DFT results

- Br8Cs2Np (space group #12): r2SCAN+rVV10 effective hole mass in the layer plane 4.7 m_0, hole DOS effective mass 5.3 m_0, effective valence band density of states (300 K) 3.1e+20 cm⁻³, E(VB) − E(VB−1) in the spin channel of the valence-band maximum 0.01 eV, energy separation between the spin-up and spin-down valence-band maxima 0.13 eV
- NaP2Se6V (space group #5): r2SCAN+rVV10 effective hole mass in the layer plane 2.9 m_0, hole DOS effective mass 2.7 m_0, effective valence band density of states (300 K) 1.1e+20 cm⁻³, E(VB) − E(VB−1) in the spin channel of the valence-band maximum 0.19 eV, energy separation between the spin-up and spin-down valence-band maxima 0.66 eV
- Br6GdIn (space group #5): r2SCAN+rVV10 effective hole mass in the layer plane 4.1 m_0, hole DOS effective mass 2.4 m_0, effective valence band density of states (300 K) 9.2e+19 cm⁻³, E(VB) − E(VB−1) in the spin channel of the valence-band maximum 0.09 eV, energy separation between the spin-up and spin-down valence-band maxima 0.05 eV
- BaO8PuTe2 (space group #12): r2SCAN+rVV10 effective hole mass in the layer plane 13 m_0, hole DOS effective mass 12 m_0, effective valence band density of states (300 K) 9.9e+20 cm⁻³, E(VB) − E(VB−1) in the spin channel of the valence-band maximum 0.18 eV, energy separation between the spin-up and spin-down valence-band maxima 0.31 eV